DFT (r2SCAN) predicts that Ta2W3Mo4 [P-3m1, #164] has a computed band gap of 0.0 eV. DFT (r2SCAN) gives Lu3ZnN [P4/mmm, #123] a computed band gap of 0.0 eV. HSE06+D3 gives C6H8P2O4S [P2_1/m, #11] a computed band gap of 2.0 eV. SOGGA11 predicts that Ca5Bi2O2 [P4/mmm, #123] (+3.6% biaxial (001) strain at constant perpendicular cell length) has a computed band gap of 1.2 eV.